Computed values

With AM05, we obtain for CuCoPd2As2 [P-4m2] a net magnetic moment μ of 0.09 Bohr magnetons per atom.
Experiment gives unstrained Mn3Ge (D0_22, I4/mmm) a saturation moment per atom of 0.23 μB (298 K, composition Mn3.4Ge). Calculations on hexagonal Mn<sub>3</sub>Ge (-0.75% uniaxial strain along [0001]) with LDA (VWN) yield a net magnetic moment μ of 1.62 Bohr magnetons per atom.
With r²SCAN, we obtain for Mg<sub>3</sub>Mn<sub>3</sub>Se<sub>4</sub>Te<sub>2</sub> [P3m1, no. 156] (+3% biaxial strain in the (0001) plane, other dimensions held) (remark: not the ground state) a net magnetic moment μ of 1.25 Bohr magnetons per atom.
Calculations on the cesium lithium manganese telluride CsLiMnTe<sub>2</sub> [I-4m2, no. 119] (-0.8% biaxial strain in the (001) plane) with PBEsol+U (remark: not the ground state) yield a net magnetic moment μ of 1.00 Bohr magnetons per atom.
Calculations on Na<sub>2</sub>Fe<sub>2</sub>OTe<sub>2</sub> [I4/mmm, no. 139] (on the lattice of Na2Fe2OSe2) with EV93 yield a net magnetic moment μ of 1.09 Bohr magnetons per atom.
In experiments on MnAlGe (Cu2Sb type, P4/nmm) at ambient pressure, the saturation moment per atom is 0.567 μB. Calculations on Cu2Sb-type MnAlGe (at 15 GPa) with HSE yield a net magnetic moment μ of 1.03 Bohr magnetons per atom.
As measured, unstrained CrCo2Al (L2_1, Fm-3m) has a saturation moment per atom of 0.375 μB (polycrystal, annealed 1200 K, 24 h). Calculations on full-Heusler CrCo<sub>2</sub>Al (+1% biaxial strain in the (001) plane) with GGA-PBEsol yield a net magnetic moment μ of 0.75 Bohr magnetons per atom.
Calculations on the iron silicide FeSi<sub>2</sub> [Fmmm, no. 69] with HSE yield a net magnetic moment μ of 0.00 Bohr magnetons per atom.
With r²SCAN, we obtain for the vanadium gallium fluoride VGaF<sub>6</sub> [R-3, no. 148] a net magnetic moment μ of 0.25 Bohr magnetons per atom.
Calculations on intermetallic NdRh₂Pt₃ [Cmmm] with r²SCAN yield a net magnetic moment μ of 0.50 Bohr magnetons per atom.
Calculations on CoCu5 [P2/m] with r2SCAN+rVV10 yield a net magnetic moment μ of 0.30 Bohr magnetons per atom.
Calculations on intermetallic Y<sub>3</sub>Fe<sub>2</sub>Zn [P4/mmm, no. 123] with LDA yield a net magnetic moment μ of 0.29 Bohr magnetons per atom.
With TASK, we obtain for MnFe2Pt3 [P2/m] (remark: not the ground state) a net magnetic moment μ of 1.94 Bohr magnetons per atom.
With HISS, we obtain for intermetallic FeIr<sub>7</sub> [Fm-3m, no. 225] (at 5 GPa) (remark: not the ground state) a net magnetic moment μ of 0.66 Bohr magnetons per atom.
Calculations on intermetallic FeCo<sub>2</sub>In<sub>4</sub> [I4/mmm, no. 139] with r²SCAN (remark: doubtful: the run may have ended in a false, metastable or unconverged electronic or spin state) yield a net magnetic moment μ of 0.65 Bohr magnetons per atom.
With BEEF-vdW, we obtain for intermetallic V<sub>3</sub>Co<sub>4</sub>Zn [R-3m, no. 166] a net magnetic moment μ of 0.63 Bohr magnetons per atom.